compound & symmetry & case & functional & remark & result \\
\hline
reaction Ir(cod)* → Ir* + cod* on Al/Ir-terminated IrAl(110) & - & cod: 1,5-cyclooctadiene & harmonic transition-state theory on optB88-vdW//rev-vdW-DF2 & the same calculation in rev-vdW-DF2 missed its lab check on barriers; a much lower path may exist; DFT didn't follow the whole path & log10 k_f(200 °C) in s⁻¹ -13.5; log10 k_f(300 °C) in s⁻¹ -8.9; log10 k_f(400 °C) in s⁻¹ -5.7; log₁₀(k_−1/s⁻¹), reverse step, per site with θ = 1 for each reacting adsorbate, T = 300 °C 4.0 \\
amorphous InGaZnO4 & - & O atom (bonded to 1 In and 2 Ga; 2.82 Å from the defect) at an O vacancy holding one H (charge +1; as H on metal; the missing O was bonded to 3 In and 1 Zn; nearest metals Zn at 2.1 Å, In at 2.1 Å, In at 2.6 Å, In at 2.8 Å and Ga at 3.0 Å) & HSE06 on r2SCAN geometries & such values missed their lab check; a learned potential made the glass; the structure isn't a minimum in HSE06 & ¹⁷O quadrupolar coupling constant C_Q 5.63 MHz \\
α-quartz silica & #154 & As_Si-B_Si, lowest-energy configuration for each charge state & HSEsol & the supercell may bias an open shell's anisotropy; not checked against measurements & gradient of formation energy against tensile biaxial strain, (001) plane, charge +1, p-type limit (E_F at VBM) 77 meV/%; lowest slope of formation energy vs. tensile strain among defect orientations, uniaxial stress along [100], charge +1, Fermi level at the valence band maximum 31 meV/%; formation energy change per unit tensile strain under [100] uniaxial stress, highest value over orientations, q = +1, E_F at the valence band maximum 39 meV/% \\
a-Si3N4 slab terminated by NH2 (4.3 nm⁻²) and NH (4.3 nm⁻²) & - & reaction Mo(CO)6 → Mo(CO)5* + CO at a full inhibitor layer of acetic acid (bound by AcOH + NH2* → C2H3O2* + NH3; 4.3 per nm²), less one molecule per cell,, A = 1.16 nm² per cell & r2SCAN+rVV10 & one patch of a glass that a learned potential made; the slab has a lower form & TS bond length of the reacting Mo–N pair 2.95 Å; TS bond length of the reacting Mo–C pair 2.82 Å \\